transition-state theory on r2SCAN+rVV10 (no better than guessing on published processes) run on bare Ru(0001) versus α-cristobalite SiO2(101) with 4.9 Cl per nm², initial uptake of tricarbonyl(trimethylenemethane)ruthenium with no inhibitor, precursor pressure at the surface 10 Pa (remark: this method missed its lab check on sticking probabilities; first steps on ideal surfaces, not a film's selectivity; this approach missed its lab check on selectivity; uptake on Ru(0001) may be too high) finished: log10 of the uptake rate on Ru(0001) over that on chlorinated cristobalite (150 °C) = 20.6, log10 of the uptake rate on Ru(0001) over that on chlorinated cristobalite (250 °C) = 17.2, log10 of the uptake rate on Ru(0001) over that on chlorinated cristobalite (350 °C) = 14.9